Computed values

| Compound | Case | Method | Remark | Result |
|---|---|---|---|---|
| amorphous SiO2 with 4.1 OH per nm² | Nb atom (bonded to 5 Cl, and to O of the surface) of intact adsorbed NbCl5, coverage 0.69 per nm² | PBEsol ΔSCF on r²SCAN+rVV10 geometries | not checked against measurements; one small patch, and a learned potential made the glass; the surface is metastable, as it has a lower form; less sure for a transition metal in a compound | Nb 3d5/2 BE shift from Nb with 5 bonded Cl neighbors in NbCl₅ vapor -0.98 eV |
| OH-terminated amorphous Al₂O₃ (7.2 OH nm⁻²) | Nb atom (bonded to 5 Cl, and to O of the surface) of intact adsorbed NbCl5, coverage 0.90 per nm² | r²SCAN ΔSCF on r²SCAN+rVV10 geometries | not checked against measurements; one small patch, and a learned potential made the glass; the surface is metastable, as it has a lower form; less sure, as electrons probably drifted into a level that the hole pulls down; less sure for a transition metal in a compound | Nb 3d5/2 BE shift from Nb with 5 bonded Cl neighbors in NbCl₅ vapor -1.65 eV; final-state relaxation contribution to the Nb 3d5/2 chemical shift from niobium bonded to 5 chlorine atoms in the free NbCl₅ molecule -1.05 eV |